Task: estimate the r2SCAN+rVV10 result for monoclinic HKS3 (P2_1, #4).
Answer: magnetic moment per atom 0.00 Bohr magnetons per atom